Computed values

r2SCAN predicts that the (201) surface of Rh7IrAl8 (P4/mmm) has a surface energy per unit area of 2.24 J m-2.
r2SCAN+rVV10 gives Cu4OI2 (C2) a crystallographic density Dx of 5.98 g cm⁻³, an energy relative to the most stable decomposition products of 54 meV atom⁻¹, an E_coh per atom of 3.47 eV per atom and a total density of states (TDOS) at EF of 0.09 per eV per atom.
r2SCAN gives the (1 0 0) La2MoO6 surface (P-1, triclinic) a surface energy per unit area of 0.38 J m-2.
r2SCAN+rVV10 gives CuSc2TeO6 (P-1, triclinic) a crystallographic density Dx of 5.21 g cm⁻³, an energy relative to the most stable decomposition products of 86 meV atom⁻¹ and an E_coh per atom of 5.62 eV per atom.
r2SCAN gives La3Th4Ga3 (Im-3m) (remark: the magnetic order is undecided) a maximum on-site magnetic moment of 0.12 μ_B, a spontaneous magnetization of 0.06 T, an absolute spin polarisation at the Fermi level of 8 % and a lowest energy among non-FM spin configurations, referenced to FM of 2 meV per magnetic atom.
r2SCAN gives BaCu3PSe5 (P-1, triclinic) a net magnetic moment μ of 0.00 μB/atom.
r2SCAN predicts that Li4SrIn4Ge4 (P-3m1, trigonal) has a crystallographic density Dx of 5.03 g cm⁻³, an energy relative to the most stable decomposition products of 52 meV atom⁻¹, an E_coh per atom of 2.92 eV per atom and a total density of states (TDOS) at EF of 0.10 per eV per atom.
G0W0 from r2SCAN gives K5TbCu8F32 (P422, tetragonal) (start: r²SCAN) (remark: 4f levels left out) a lowest direct QP gap from one-shot GW starting from r2SCAN of 5.57 eV and a direct QP gap minus fundamental QP gap (G_0W_0 from r2SCAN) of 0.00 eV.
r2SCAN+rVV10 predicts that LiHg2GaS4 (I-4, tetragonal) has a formation enthalpy of -0.69 eV per atom.
r2SCAN+U gives DyV2O4 (Fddd, orthorhombic) a rigidity modulus of 76 GPa and a modulus of elasticity of 200 GPa.
r2SCAN gives the (010) surface of BiCr2O5 (P21/c) (remark: may be polar) a surface energy per unit area of 1.16 J m-2.
r2SCAN+rVV10 predicts that CoPtGa2Te6 (P-31m, trigonal) has a maximum on-site magnetic moment of 2.00 μ_B, a spontaneous magnetization of 0.00 T, an absolute spin polarisation at the Fermi level of 0.00 % and a lowest energy among non-FM spin configurations, referenced to FM of -67 meV per magnetic atom.
r2SCAN+U gives SrCu3Tc4O12 (Im-3) a crystallographic density Dx of 6.71 g cm⁻³ and an energy relative to the most stable decomposition products of -12 meV atom⁻¹.
r2SCAN gives ordered AcFeGe0.5Si1.5 (Amm2, orthorhombic) an average volume per atom of 20.7 Å^3/atom.
r2SCAN predicts that ZrSi6 (Pmma, orthorhombic) has an average volume per atom of 17.9 Å^3/atom.
r2SCAN+DMFT at 600 K with a fixed double counting, paramagnetic predicts that Ti4Mn5NiSi2 (Amm2, orthorhombic) (double counting: fixed, bands: r2scan, kelvin: 600) has a computed paramagnetic-phase band gap from dynamical mean-field theory of 0.0 eV, a largest PM-state long-lived site magnetic moment along one axis calculated with DMFT of 0.80 μ_B and a largest unscreened (instantaneous) local moment along one axis within DMFT of 2.17 μ_B.